DFT results

## Ga$_6$MoO$_{12}$ [R$\bar{3}$, No. 148]
DFT (r2SCAN) results
ΔE$_f$: -1.97 eV per atom

## F$_6$Ga$_2$K [Fm$\bar{3}$m, No. 225]
DFT (r2SCAN) results
ΔE$_f$: -2.67 eV per atom

## PoCO3 [R3m]
rev-vdW-DF2 results
ΔE$_f$: -1.04 eV per atom

## Al$_6$Ba$_7$O$_{18}$Sr$_2$ [Pnnm, No. 58]
DFT (r2SCAN) results
ΔE$_f$: -3.18 eV per atom

## LiO$_4$PSr [P31c, No. 159]
DFT (r2SCAN) results
ΔE$_f$: -2.93 eV per atom

## CaF$_2$SiZr [P3m1, No. 156]
DFT (r2SCAN) results
ΔE$_f$: -2.35 eV per atom

## CsSb$_2$Zn$_2$ [I4/mmm, No. 139]
DFT (r2SCAN) results
ΔE$_f$: -0.36 eV per atom

## BiPo$_2$Tl [R$\bar{3}$m, No. 166]
r2SCAN+rVV10 results
ΔE$_f$: -0.22 eV per atom

## Cl$_2$LiNY$_2$ [P6$_3$/mmc, No. 194]
DFT-PBEsol results
ΔE$_f$: -1.75 eV per atom

## O$_7$Se$_3$Si$_2$Sm$_4$ [I4$_1$/amd, No. 141]
r2SCANh results
ΔE$_f$: -3.15 eV per atom

## AlGaO$_3$ [R32, No. 155]
DFT (r2SCAN) results
ΔE$_f$: -2.68 eV per atom

## CuSc2AsSe2 [R3m]
hybrid DFT (HSE06) results
ΔE$_f$: -1.39 eV per atom